| compound | space group | case | functional | remark | result |
|---|---|---|---|---|---|
| double perovskite Y2CoMnO6 | - | at a temperature of 600 K | r²SCAN+U | - | lattice thermal conductivity 3.4 W/(m K); isotopically pure lattice thermal conductivity 3.4 W/(m K); lattice thermal conductivity in 100 nm grains 2.8 W/(m K); lattice thermal diffusivity 0.98 mm²/s; isochoric heat capacity 3.52 MJ/(m³ K); heat capacity weighted anharmonic linewidth percent of frequency 3.9 |
| Ba2WN3 | P-1 | at a temperature of 300 K | r2SCAN | - | lattice thermal conductivity 2.7 W/(m K); isotopically pure lattice thermal conductivity 2.7 W/(m K); lattice thermal conductivity in 100 nm grains 2.0 W/(m K); lattice thermal diffusivity 1.5 mm²/s; isochoric heat capacity 1.73 MJ/(m³ K); heat capacity weighted anharmonic linewidth percent of frequency 2.3 |
| SrAuO2 | C2/m | at a temperature of 600 K | r2SCAN | - | lattice thermal conductivity 3.0 W/(m K); isotopically pure lattice thermal conductivity 3.0 W/(m K); lattice thermal conductivity in 100 nm grains 2.4 W/(m K); lattice thermal diffusivity 1.2 mm²/s; isochoric heat capacity 2.50 MJ/(m³ K); heat capacity weighted anharmonic linewidth percent of frequency 5.2 |
| Ba2La2Mn4O11 | Cmmm | at a temperature of 600 K | r²SCAN+U | - | lattice thermal conductivity 2.3 W/(m K); isotopically pure lattice thermal conductivity 2.3 W/(m K); lattice thermal conductivity in 100 nm grains 2.0 W/(m K); lattice thermal diffusivity 0.77 mm²/s; isochoric heat capacity 3.03 MJ/(m³ K); heat capacity weighted anharmonic linewidth percent of frequency 5.6 |
| SrMg5Bi4 | P-3m1 | at a temperature of 300 K | r²SCAN+rVV10 | - | lattice thermal conductivity 1.3 W/(m K); isotopically pure lattice thermal conductivity 1.3 W/(m K); lattice thermal conductivity in 100 nm grains 0.99 W/(m K); lattice thermal diffusivity 0.96 mm²/s; isochoric heat capacity 1.34 MJ/(m³ K); heat capacity weighted anharmonic linewidth percent of frequency 5.0 |
| ordered Mg0.75Cd0.25Te | P-43m | at a temperature of 300 K | r²SCAN+rVV10 | - | lattice thermal conductivity 6.6 W/(m K); isotopically pure lattice thermal conductivity 6.7 W/(m K); lattice thermal conductivity in 100 nm grains 3.0 W/(m K); lattice thermal diffusivity 5.6 mm²/s; isochoric heat capacity 1.17 MJ/(m³ K); heat capacity weighted anharmonic linewidth percent of frequency 1.1 |
| Cs3Y2Br9 | R-3c | at 300 K | r²SCAN+rVV10 | - | lattice thermal conductivity (a) 0.29 W/(m K); lattice thermal conductivity (b) 0.29 W/(m K); lattice thermal conductivity (c) 0.36 W/(m K) |
| SrPO3F | P21/c | at a temperature of 300 K | r2SCAN | - | lattice thermal conductivity (a) 1.9 W/(m K); lattice thermal conductivity (b) 2.2 W/(m K); lattice thermal conductivity (c) 2.0 W/(m K) |
| KMgBO3 | P213 | at a temperature of 300 K | r2SCAN | - | lattice thermal conductivity 2.4 W/(m K); isotopically pure lattice thermal conductivity 2.4 W/(m K); lattice thermal conductivity in 100 nm grains 2.0 W/(m K); lattice thermal diffusivity 1.1 mm²/s; isochoric heat capacity 2.17 MJ/(m³ K); heat capacity weighted anharmonic linewidth percent of frequency 3.1 |
| CaCrO(AsO4) | C2/c | at a temperature of 300 K | r²SCAN+U | - | lattice thermal conductivity (a) 4.5 W/(m K); lattice thermal conductivity (b) 4.2 W/(m K); lattice thermal conductivity (c) 4.7 W/(m K) |
| MnZrSe3 | C2/m | at a temperature of 300 K | r2SCAN | - | lattice thermal conductivity (a) 1.3 W/(m K); lattice thermal conductivity (b) 1.0 W/(m K); lattice thermal conductivity (c) 1.3 W/(m K) |
| Hf2TiNi2Rh2As4 | Pm | at a temperature of 600 K | r2SCAN | metallic, and in good metals electrons carry most of the heat; the lattice part leaves out scattering by electrons, so may be too high | lattice thermal conductivity (a) 1.7 W/(m K); lattice thermal conductivity (b) 2.2 W/(m K); lattice thermal conductivity (c) 2.1 W/(m K) |